DFT results

We ran RPBE ΔSCF on r2SCAN+rVV10 geometries on a Si atom (bonded to H and Cl, and to 2 Ni of the surface) of intact adsorbed SiH3Cl on clean (110) surface of NiAl (coverage = 1.08/nm2) (remark: its lab check passed, but had no case like this; partly dissociated, with a bond stretched by over 18%; at best metastable, as a reacted form is lower) and found that its core-level Si 2p3/2 binding energy (from the Fermi level, calibrated to one measured line) is 100.76 eV.
We ran r2SCAN ΔSCF on r2SCAN+rVV10 geometries on a surface Si atom (bonded to 2 Si and 3 Ti, and to N of the adsorbate; 0.1 Å above the adsorbate-free surface's top heavy atom) beside intact adsorbed NH2 on bare C54-TiSi2(001) (coverage 0.64 per nm²) (remark: its lab check passed, but had no case like this; the thin slab distorts; the surface is metastable, as it has a lower form) and found that its core-level Si 2p3/2 binding energy (from the Fermi level, calibrated to one measured line) is 99.75 eV, its core-level Si 2p3/2 binding-energy shift (relative to the substrate's own line) is 0.78 eV, its initial-state part of the Si 2p3/2 shift (relative to the substrate's own line) is 0.75 eV and its final-state (screening) part of the Si 2p3/2 shift (relative to the substrate's own line) is 0.03 eV.
We ran HSE06 ΔSCF on r2SCAN+rVV10 geometries on a Si atom (in C4H12NSi; bonded to 2 H and N, and to O of the surface) of the adsorbed product of the step O-H* + SiH2(NHtBu)2 → O-SiH2(NHtBu)* + tBuNH2 on silanol-terminated SiO₂ (α-cristobalite, (101) face) with 4.9 single ≡Si–OH sites per nm² (coverage = 0.61/nm2) (remark: its lab check passed, but had no case like this; the product may have lower forms) and found that its core-level Si 2p3/2 binding energy (from the vacuum level of the adsorbate-free surface, calibrated to one measured line) is 107.43 eV and its core-level Si 2p3/2 binding-energy shift (relative to the substrate's own line) is -1.26 eV.
We ran PBEsol ΔSCF on r2SCAN+rVV10 geometries on a Si atom (in SiH; bonded to H, and to 4 Mo of the surface) of the adsorbed product of the step SiH2* → SiH* + H* (earlier: SiH4 dissociates at its bond to H, then the fragment gives H to the face) on Mo(110) (clean surface) (coverage = 0.89/nm2) (remark: its lab check passed, but had no case like this; the product may have lower forms) and found that its core-level Si 2p3/2 binding energy (from the Fermi level, calibrated to one measured line) is 98.79 eV.
We ran HSE06 ΔSCF on r2SCAN+rVV10 geometries on a surface Si atom (bonded to 3 N, and to Cl of the adsorbate; 0.2 Å below the adsorbate-free surface's top heavy atom) beside the adsorbed product of the step HfCl4 → HfCl3* + Cl* on bare (0001)-oriented β-Si₃N₄ surface (coverage = 0.67/nm2) (remark: its lab check passed, but had no case like this; the surface is metastable, as it has a lower form; the product may have lower forms) and found that its core-level Si 2p3/2 binding energy (from the vacuum level of the adsorbate-free surface, calibrated to one measured line) is 106.53 eV and its core-level Si 2p3/2 binding-energy shift (relative to the substrate's own line) is -0.28 eV.
When a Si atom (bonded to 3 H and Cl, and to O of the surface) of intact adsorbed SiH3Cl on amorphous Al2O3 with 7.2 OH per nm² (coverage 0.90 per nm²) is calculated with HSE06 ΔSCF on r2SCAN+rVV10 geometries (remark: its lab check passed, but had no case like this; one small patch, and a learned potential made the glass; the surface is metastable, as it has a lower form; a bond of the surface opens), the core-level Si 2p3/2 binding energy (from the vacuum level of the adsorbate-free surface, calibrated to one measured line) is 106.57 eV.
When a Si atom (in C3H7Cl2Si; bonded to C and 2 Cl, and to O of the surface) of reacted Si(nPr)Cl3 (split into C3H7Cl2Si (on O) and Cl (on Hf)) on a-HfO₂ (6.7 OH/nm²) (coverage = 0.84/nm2) is calculated with HSE06 ΔSCF on r2SCAN+rVV10 geometries (remark: its lab check passed, but had no case like this; one small patch, and a learned potential made the glass; other products may be lower), the core-level Si 2p3/2 binding energy (from the vacuum level of the adsorbate-free surface, calibrated to one measured line) is 107.13 eV.
We ran HSE06 ΔSCF on r2SCAN+rVV10 geometries on a surface Si atom (bonded to 3 Si, and to In of the adsorbate; 0.3 Å below the adsorbate-free surface's top heavy atom; one of 2 alike) beside reacted InMe3 (split into CH3In (on Si) and 2 × CH3 (on Si)) on clean (100) surface of silicon with p(2×2) ordering of buckled dimers (coverage = 0.85/nm2) (remark: its lab check passed, but had no case like this; other products may be lower) and found that its core-level Si 2p3/2 binding energy (from the vacuum level of the adsorbate-free surface, calibrated to one measured line) is 104.15 eV and its core-level Si 2p3/2 binding-energy shift (relative to the substrate's own line) is -0.14 eV.
When a surface Si atom (bonded to 3 Ge, and to N of the adsorbate; 0.4 Å below the adsorbate-free surface's top heavy atom) beside reacted SiMe2(NMe2)2 (split into C4H12NSi (on Ge and Si) and C2H6N (on Si)) on bare Si0.5Ge0.5(100), with buckled dimers (p(2×2)) (coverage 0.82 per nm²) is calculated with PBEsol ΔSCF on r2SCAN+rVV10 geometries (remark: its lab check passed, but had no case like this; one random arrangement of the alloy; other products may be lower), the core-level Si 2p3/2 binding energy (from the vacuum level of the adsorbate-free surface, calibrated to one measured line) is 104.70 eV and the core-level Si 2p3/2 binding-energy shift (relative to the substrate's own line) is 0.40 eV.
When a Si atom (in C3H9Si; bonded to 3 C, and to As of the surface) of the adsorbed product of the step SiMe3(NMe2) → SiMe3* + NMe2* on bare GaAs(110) (coverage 0.74 per nm²) is calculated with HSE06 ΔSCF on r2SCAN+rVV10 geometries (remark: its lab check passed, but had no case like this; the product may have lower forms), the core-level Si 2p3/2 binding energy (from the vacuum level of the adsorbate-free surface, calibrated to one measured line) is 105.18 eV.
We ran RPBE ΔSCF on r2SCAN+rVV10 geometries on a surface Si atom (bonded to 4 Ni and Si, and to C of the adsorbate; 0.1 Å above the adsorbate-free surface's top heavy atom; one of 2 alike) beside intact adsorbed pyridine on bare (010) surface of NiSi (space group Pnma, b < a and b < c) (coverage = 0.89/nm2) (remark: its lab check passed, but had no case like this; the thin slab distorts; the surface is metastable, as it has a lower form) and found that its core-level Si 2p3/2 binding energy (from the Fermi level, calibrated to one measured line) is 99.50 eV and its core-level Si 2p3/2 binding-energy shift (relative to the substrate's own line) is -0.18 eV.
We ran PBEsol ΔSCF on r2SCAN+rVV10 geometries on a Si atom (bonded to N and 3 C) of gaseous (diethylamino)trimethylsilane (SiMe3(NEt2)) (isolated molecule) and found that its core-level Si 2p3/2 binding energy (from the vacuum level, calibrated to one measured line) is 105.76 eV and its core-level Si 2p3/2 binding-energy shift (relative to Si bonded to 4 H in gaseous SiH4) is -1.34 eV.
We ran RPBE ΔSCF on r2SCAN+rVV10 geometries on a surface Si atom (bonded to 3 Co and 2 Si, and to N of the adsorbate; 0.1 Å above the adsorbate-free surface's top heavy atom; one of 3 alike) beside intact adsorbed Hf(NMe2)4 on clean Si-Co-Si trilayer-terminated CoSi₂(111) (coverage = 0.91/nm2) (remark: its lab check passed, but had no case like this) and found that its core-level Si 2p3/2 binding energy (from the Fermi level, calibrated to one measured line) is 99.46 eV and its core-level Si 2p3/2 binding-energy shift (relative to the substrate's own line) is -0.03 eV.
When a Si atom (bonded to 4 C) of gaseous tetramethylsilane (SiMe4) (isolated gas-phase molecule) is calculated with HSE06 ΔSCF on r2SCAN+rVV10 geometries, the core-level Si 2p3/2 binding energy (from the vacuum level, calibrated to one measured line) is 105.72 eV and the core-level Si 2p3/2 binding-energy shift (relative to Si bonded to 4 H in gaseous SiH4) is -1.38 eV.
When a Si atom (in H8NSi3; bonded to 3 H and N; Si-N 1.75 Å) of reacted trisilylamine (split into H8NSi3 (on Ge) and H (on Ge)) on clean (100) surface of germanium with p(2×2) ordering of buckled dimers (coverage = 0.78/nm2) is calculated with r2SCAN ΔSCF on r2SCAN+rVV10 geometries (remark: its lab check passed, but had no case like this; other products may be lower), the core-level Si 2p3/2 binding energy (from the vacuum level of the adsorbate-free surface, calibrated to one measured line) is 106.12 eV.
We ran PBEsol ΔSCF on r2SCAN+rVV10 geometries on a Si atom (bonded to O and 3 C) of intact adsorbed SiMe3(OMe) on clean (110) surface of RuAl (coverage = 1.00/nm2) (remark: its lab check passed, but had no case like this; at best metastable, as a reacted form is lower; the hole is probably overscreened in this small cell) and found that its core-level Si 2p3/2 binding energy (from the Fermi level, calibrated to one measured line) is 101.39 eV.